DFT results

Q: What does DFT (r2SCAN) give for a neutral Si vacancy (site 7 of 14) in GeSi7 (R3m) (48-atom cell, Ge-rich) (remark: doubtful: a label or description may not fit the structure that was computed)?
A: The formation enthalpy is 3.17 eV.

Q: What does hybrid DFT (HSE06) give for a neutral Ga-on-P antisite (next to 2 Ga and 2 In) in In5GaP2Sb4 (Pmm2, No. 25) (24-atom supercell, referenced to the pure elements) (remark: doubtful: it includes the strain energy of another functional's geometry)?
A: The formation enthalpy is 1.52 eV.

Task: estimate the r2SCAN+D3(BJ) result for the neutral Sn vacancy (next to 6 Se) in ordered TiSnS0.5Se3.5 (P1, No. 1) (36-atom supercell, referenced to the pure elements) (remark: doubtful: it includes the strain energy of another functional's geometry).
Answer: formation enthalpy 2.62 eV

Task: estimate the DFT (LDA) result for the neutral Al vacancy in ordered AlP0.25As0.25Sb0.5 (I-4, No. 82) (40-atom supercell, referenced to the pure elements) (remark: doubtful: it includes the strain energy of another functional's geometry).
Answer: formation enthalpy 3.70 eV

Task: estimate the DFT (LDA) result for the neutral Se vacancy (next to 1 Cu, 1 Hf and 2 In) in CuInHfSe4 (Imma, No. 74) (28-atom supercell, referenced to the pure elements) (remark: doubtful: it includes the strain energy of another functional's geometry).
Answer: formation enthalpy 2.58 eV

Task: estimate the hybrid DFT (HSE06) result for the neutral H interstitial in TaPt2 (Immm, No. 71) (Ta-rich limit, 27-atom supercell) (remark: doubtful: it includes the strain energy of another functional's geometry).
Answer: formation enthalpy 0.54 eV

Q: What does MACE-MPA-0 (machine-learned potential) give for a neutral Nb-on-Pt antisite (next to 2 Nb and 10 Pt) in NbPt7 (C2/m, No. 12) (Pt-rich limit, 32-atom supercell)?
A: The formation enthalpy is 1.52 eV.

Task: estimate the DFT-PBEsol result for the neutral F interstitial in RbSbTe2 (R-3m, No. 166) (28-atom supercell, referenced to the pure elements).
Answer: formation enthalpy -2.54 eV

Task: estimate the DFT (r2SCAN) result for the neutral Sc vacancy (8-fold site) in Sc3Cu2Al (P4/mmm, No. 123) (24-atom supercell, referenced to the pure elements).
Answer: formation enthalpy 2.22 eV

Task: estimate the MACE-MPA-0 (machine-learned potential) result for a neutral H interstitial in SnO2 (Pnma) (48-atom cell, O-rich).
Answer: formation enthalpy -0.98 eV

Task: estimate the DFT-PBEsol result for a neutral Mo-on-Ta antisite in Ta2NbMo3 (P4/mmm, No. 123) (24-atom supercell, referenced to the pure elements).
Answer: formation enthalpy 0.20 eV

Q: What does DFT-PBEsol give for the neutral Zr vacancy (17-fold site) in Zr5Pb3P (P6_3/mcm, No. 193) (36-atom supercell, referenced to the pure elements)?
A: The formation enthalpy is 2.68 eV.

Q: What does vdW-DF2 give for the neutral In vacancy in Mg6RhIn2 (P31m, No. 157) (54-atom supercell, referenced to the pure elements) (remark: doubtful: it includes the strain energy of another functional's geometry)?
A: The formation enthalpy is 0.44 eV.

Q: What does DFT-PBEsol give for a neutral Al-on-Fe antisite (next to 8 Fe) in D03 triiron aluminide (Al-rich limit, 32-atom supercell)?
A: The formation enthalpy is -0.47 eV.

Task: estimate the DFT (r2SCAN) result for a neutral Al interstitial in YbAl2Ge2 (P-3m1) (30-atom cell, from the pure elements).
Answer: formation enthalpy 1.98 eV

Task: estimate the DFT (LDA) result for a neutral Cu vacancy in Cu2Ni3Ge2 (R-3m) (28-atom cell, from the pure elements) (remark: doubtful: it includes the strain energy of another functional's geometry).
Answer: formation enthalpy 0.99 eV